Compound  Case  Functional  Remark  Result
Si0.5Ge0.5(100)-(2×1), with one F on each dimer atom  etch step F(g) → F (on the site's own Si), with the surface's Si-Si parted (the first reaction of F• near the Si-Ge dimer bond of (*GeF)(*Si)2SiF), at a site where one Si atom starts bonded to F at 1.59, Si at 2.35, Si at 2.36, Ge at 2.47 Å, 1.22 nm² cell  RPBE//r²SCAN+rVV10  r2SCAN+rVV10 missed its lab check on barriers; a barrierless path may exist; a lower path may exist; another bond may react more easily; its electronic state is in doubt; one random arrangement of the alloy; semilocal DFT tends to lower or remove radicals' barriers; the etchant has already bound at the start; the saddle may be that of another motion  activation barrier (from an intermediate) 0.64 eV; transition-state energy (relative to the separated reactants) -2.77 eV
bare siloxane-terminated α-quartz SiO2(0001)  reaction ZrCp(NMe2)3 → Zr(C5H5)(NMe2)2* + NMe2* (dissociative adsorption), periodic cell with a 1.44 nm² cross section  HSE06-D3(BJ)//r²SCAN+rVV10 with a ωB97M-V cluster correction  r2SCAN+rVV10 missed its lab check on barriers; may be largely strain; the saddle may be that of another motion  activation barrier (from the adsorbed state) 2.81 eV; transition-state energy (relative to the separated reactants) 2.01 eV; overall barrier (largest rise from any state to a later one) 2.81 eV
(010) facet of YF3  ligand transfer F* + AlCl(CH3)2 → Cl* + AlF(CH3)2, which hands Cl to a top Y atom (originally bonded to 8 F), lateral cell area of 1.66 nm²  r²SCAN+rVV10  this method missed its lab check on barriers; a higher saddle may lie on the way; a lower path may exist  activation barrier (from the adsorbed state) 0.33 eV; transition-state energy (relative to the separated reactants) -1.28 eV; reverse barrier (from the adsorbed products) 0.81 eV; overall barrier (largest rise from any state to a later one, desorption included) 1.99 eV
hydroxylated anatase TiO2(001), OH_t density = 4.7 nm⁻² (t = terminal)  reaction O-H* + Si2Cl6 → O-Si(SiCl3)Cl2* + HCl (first ligand exchange; SiCl3 = trichlorosilyl), 1.28 nm² slab cell  ωB97M-V//r²SCAN+rVV10  r2SCAN+rVV10 missed its lab check on barriers; other bonds change too; the saddle may be that of another motion  activation barrier (largest rise from a minimum to a saddle) 0.52 eV; transition-state energy (relative to the separated reactants) -0.20 eV; reverse barrier (from an intermediate) 0.49 eV
(2×1) Si(100) with one iodine atom chemisorbed on each atom of the surface dimers  etch step (*Si)2(*SiI)SiI + HF(g) → (*Si)2(*SiI)SiF + HI(g) (HF replacing I), periodic slab with a lateral area of 1.18 nm²  r²SCAN+rVV10  this method missed its lab check on barriers; includes the strain of a crowded layer  activation barrier (from the adsorbed state) 1.19 eV; transition-state energy (relative to the separated reactants) 0.95 eV; reverse barrier (from the adsorbed products) 1.62 eV
hydroxylated α-Al2O3(0001), with 15.3 bridging OH per nm²  reaction O-H* + TiBr4 → O-TiBr3* + HBr (first ligand exchange), 1.37 nm² cell  HSE06-D3(BJ)//r²SCAN+rVV10  r2SCAN+rVV10 missed its lab check on barriers  activation barrier (from the adsorbed state) 1.04 eV; transition-state energy (relative to the separated reactants) -0.58 eV; reverse barrier (from the adsorbed state) 1.37 eV; overall barrier (largest rise from any state to a later one, desorption included) 1.04 eV
(0001)-oriented β-Si3N4 covered by OH and NH species at respective areal densities of 6.0 and 6.0 per nm²  etch step (*N)2(*NH)Si(OH) + HF(g) + NH3(g) → (*N)(*NH)SiF(OH) + *NH + NH3(g) (HF breaking the Si-N back bond (to *N), with NH3 as the proton's relay), periodic slab with a lateral area of 1.50 nm²  HSE06-D3(BJ)//r²SCAN+rVV10 with a CCSD(T) cluster correction  r2SCAN+rVV10 missed its lab check on barriers; a higher saddle may lie on the way; a proton is already shared or passed in the adsorbed state; the saddle covers only a later part of the step; the surface is metastable, as it has a lower form  activation barrier (from the adsorbed state) 1.57 eV; overall barrier (largest rise from any state to a later one, desorption included) 1.57 eV
Ru(10-10) with 1.1×10¹⁴ F/cm² on its terrace  etch step *RuO + *F → RuOF(g) (the Ru is an adatom, and takes F from the terrace), lateral cell area of 0.92 nm²  RPBE//r²SCAN+rVV10  not checked against measurements; its electronic state is in doubt; r2SCAN+rVV10's magnetism here may be an artefact  activation barrier 0.40 eV
SH,H-co-terminated Ge(100)-(2×1), one SH and one H per dimer, with same-side placement of every SH in the row  etch step (*Ge)2(*GeH)Ge(SH) + HCl(g) → (*Ge)(*GeH)GeCl(SH) + *GeH (HCl breaking the Ge-Ge back bond), site atom Ge initially bonded to S (2.26 Å) and three Ge (2.45, 2.46, 2.50 Å), 1.28 nm² supercell  RPBE//r²SCAN+rVV10  r2SCAN+rVV10 missed its lab check on barriers; a lower path may exist  activation barrier (from the adsorbed state) 1.50 eV; transition-state energy (relative to the separated reactants) 1.68 eV; reverse barrier 0.75 eV; overall barrier (largest rise from any state to a later one) 1.68 eV
diamond(100)-(2×1), with one H on each dimer atom  etch step (*C)2(*CH)CH + Br(g) → (*C)2(*CH)C• + HBr(g) (Br• taking H), 1.01 nm² cell  HSE06-D3(BJ)//r²SCAN+rVV10  this method missed its lab check on barriers; no saddle was found; semilocal DFT tends to lower or remove radicals' barriers; the gas has taken charge in one state, which semilocal DFT tends to put too low  activation barrier (from the adsorbed state) 1.23 eV
bare MgO(100)  ligand transfer O* + CH3COCl → O-CO(CH3)* + Cl*, which hands Cl to a top Mg atom (originally bonded to 5 O), 1.41 nm² cell  ωB97M-V//r²SCAN+rVV10  not checked against measurements  activation barrier (from the adsorbed state) 0.26 eV; transition-state energy (relative to the separated reactants) -0.29 eV; reverse barrier 1.26 eV; overall barrier (largest rise from any state to a later one) 0.26 eV
MgF2(110)  ligand transfer F* + SiCl(CH3)3 → Cl* + SiF(CH3)3, which hands Cl to a top Mg atom (originally bonded to 5 F), 1.58 nm² cell  ωB97M-V//r²SCAN+rVV10  r2SCAN+rVV10 missed its lab check on barriers  activation barrier (from the adsorbed state) 0.94 eV; transition-state energy (relative to the separated reactants) -0.08 eV; reverse barrier (from the adsorbed products) 0.63 eV
ScF3(100) at its fivefold site  ligand transfer F* + Al(CH3)3 → CH3* + AlF(CH3)2, which hands CH3 to a top Sc atom (originally bonded to 5 F), lateral cell area of 1.62 nm²  ωB97M-V//r²SCAN+rVV10  r2SCAN+rVV10 missed its lab check on barriers; a lower path may exist; no saddle was found  activation barrier (from the adsorbed state) 2.54 eV
m-ZrO2(-111) surface, adsorbate-free  reaction Ti(OiPr)4 → Ti(OiPr)3* + OiPr* (dissociative adsorption), periodic cell with a 1.33 nm² cross section  r²SCAN+rVV10  this method missed its lab check on barriers; a higher saddle may lie on the way; the saddle covers only a later part of the step  activation barrier (from the adsorbed state) 0.55 eV; transition-state energy (relative to the separated reactants) -3.30 eV
fluorinated bixbyite Y2O3(111) slab with a bridging F surface density of 3.1 nm⁻²  etch step *YF2 + *O + HF(g) + HF(g) → *YF2-F + *O-H + HF(g) (HF splitting its H-F bond over YF2 and O, with a second HF as the proton's relay), periodic slab with a lateral area of 1.94 nm²  HSE06-D3(BJ)//r²SCAN+rVV10  not checked against measurements; a barrierless path may exist; a higher saddle may lie on the way; no saddle was found  activation barrier (from the start of the path) 1.15 eV
fluorinated (111) surface of bixbyite In2O3 (10.1 F per nm²)  etch step *InF3 + HF(g) → *InF3-F + H (on 1 O) (HF splitting its H-F bond), at a site with one In that starts bonded to O at 2.09, O at 2.17, O at 2.29, F at 2.11, F at 2.16 and F at 2.24 Å, 1.78 nm² cell  HSE06-D3(BJ)//r²SCAN+rVV10  not checked against measurements; a barrierless path may exist; a higher saddle may lie on the way; a lower path may exist; a surface atom is also pulled from its site; the surface has many forms, and lower ones may exist  activation barrier (from the adsorbed state) 1.31 eV; transition-state energy (relative to the separated reactants) 0.53 eV; reverse barrier 0.78 eV